DFT results

crystal	space group	case	theory	remark	result	experiment
LaTiTaO6	P-31c	(0001) in-plane biaxial strain of +0.5%	DFT (PBEsol)	-	mean electronic relative permittivity 4.999; long-wavelength refractive index (mean over directions) 2.236; birefringence (extraordinary less ordinary index) -0.240	-
LiCuGa2Se2S2	C2	-	DFT (PBEsol)	doubtful	mean electronic relative permittivity 7.607; long-wavelength refractive index (mean over directions) 2.758	-
LiZrPdGa	F-43m	-	DFT (PBEsol)	doubtful	mean electronic relative permittivity 20.49; long-wavelength refractive index (mean over directions) 4.527	-
BaAg2SiS3Se	P1	-	DFT (PBEsol)	doubtful	mean electronic relative permittivity 7.037; long-wavelength refractive index (mean over directions) 2.653	-
AlGaO2	Cc	-	DFT (r2SCAN)	-	mean electronic relative permittivity 3.808; long-wavelength refractive index (mean over directions) 1.951	-
Mg3Zn4O7	R3m	-	r²SCAN+D3(BJ)-ATM	-	mean electronic relative permittivity 3.614; long-wavelength refractive index (mean over directions) 1.901	-
CsGaSbH	P3m1	-	DFT (PBEsol)	doubtful: two programs disagree under PBEsol	mean electronic relative permittivity 9.995; long-wavelength refractive index (mean over directions) 3.162	-
SrHOBr	P3m1	-	r²SCAN+D4	-	mean electronic relative permittivity 3.003; long-wavelength refractive index (mean over directions) 1.733; birefringence (extraordinary less ordinary index) -0.042	-
HgMg3Se4	P-43m	-	DFT (r2SCAN)	-	mean electronic relative permittivity 5.349; long-wavelength refractive index (mean over directions) 2.313; birefringence (extraordinary less ordinary index) 0.000	-
PbZn3TeS3	Pm	-	DFT (PBEsol)	-	mean electronic relative permittivity 8.205; long-wavelength refractive index (mean over directions) 2.865	-
YAlIn2F8	P-1	-	DFT (r2SCAN)	-	mean electronic relative permittivity 3.046; long-wavelength refractive index (mean over directions) 1.745	-
Zn2Cd3S3Te2	C2	-	DFT (r2SCAN)	-	mean electronic relative permittivity 6.567; long-wavelength refractive index (mean over directions) 2.563	-
CsSnTe2S	P1	-	DFT (PBEsol)	doubtful	mean electronic relative permittivity 9.424; long-wavelength refractive index (mean over directions) 3.070	-
CaBiTe3	C2/m	-	DFT (PBEsol)	doubtful	mean electronic relative permittivity 14.67; long-wavelength refractive index (mean over directions) 3.830	-
NaLiCdI4	P2/m	-	r²SCAN+D3(BJ)-ATM	-	mean electronic relative permittivity 3.967; long-wavelength refractive index (mean over directions) 1.992	-
FrPbF3	Pm-3m	-	DFT (PBEsol)	-	mean electronic relative permittivity 3.200; long-wavelength refractive index (mean over directions) 1.789; birefringence (extraordinary less ordinary index) 0.000	-
Ca2MgSe3	Immm	-	DFT (r2SCAN)	-	mean electronic relative permittivity 5.347; long-wavelength refractive index (mean over directions) 2.312	-
NaAgCdSnS4	I-4	-	DFT (PBEsol)	doubtful	mean electronic relative permittivity 6.329; long-wavelength refractive index (mean over directions) 2.516	-
Cu2AlGaSe2Te2	C2	-	r²SCAN+D4	doubtful	mean electronic relative permittivity 9.153; long-wavelength refractive index (mean over directions) 3.025	-
NaKAuP	Ama2	-	DFT (PBEsol)	doubtful	mean electronic relative permittivity 9.012; long-wavelength refractive index (mean over directions) 3.002	-
MgCd3Se2Te2	Amm2	-	HLE16	-	mean electronic relative permittivity 5.183; long-wavelength refractive index (mean over directions) 2.276	-
Rb2ICl	Amm2	-	DFT (PBEsol)	-	mean electronic relative permittivity 2.673; long-wavelength refractive index (mean over directions) 1.635	-
BaCaMo2O8	I-4	-	DFT (PBEsol)	-	mean electronic relative permittivity 3.856; long-wavelength refractive index (mean over directions) 1.964; birefringence (extraordinary less ordinary index) -0.001	-
Na2ClI	I-42d	-	r²SCAN+D3(BJ)	-	mean electronic relative permittivity 2.352; long-wavelength refractive index (mean over directions) 1.534; birefringence (extraordinary less ordinary index) 0.002	-
Tl2BaSn2Te4	C2/m	uniaxially strained by -3% along [010]	DFT (r2SCAN)	doubtful	mean electronic relative permittivity 12.42; long-wavelength refractive index (mean over directions) 3.525	-
Ba2AgN	R3m	-	AK13	doubtful	mean electronic relative permittivity 10.10; long-wavelength refractive index (mean over directions) 3.178	-
CsAt	Pm-3m	-	DFT (PBEsol)	-	mean electronic relative permittivity 3.876; long-wavelength refractive index (mean over directions) 1.969; birefringence (extraordinary less ordinary index) 0.000	-
MgZn3Te4	P-43m	(110) in-plane biaxial strain of +3%	DFT (PBEsol)	doubtful	mean electronic relative permittivity 8.267; long-wavelength refractive index (mean over directions) 2.875	-
RbNaAuBi	Ama2	-	DFT (r2SCAN)	doubtful	mean electronic relative permittivity 9.513; long-wavelength refractive index (mean over directions) 3.084	-
Cs6Ag3AuI2	I4mm	-	DFT (r2SCAN)	doubtful	mean electronic relative permittivity 5.139; long-wavelength refractive index (mean over directions) 2.267	-
SiO2	P21/c	(100) in-plane biaxial strain of +1.5%	DFT (PBEsol)	-	mean electronic relative permittivity 2.211; long-wavelength refractive index (mean over directions) 1.487	unstrained SiO2 (amorphous): electronic permittivity 2.13 (293 K, square of refractive index), refractive index 1.45 (infrared)
Rb2HgGeSe4	I-42m	-	r²SCAN+D3(BJ)-ATM	-	mean electronic relative permittivity 5.362; long-wavelength refractive index (mean over directions) 2.316	-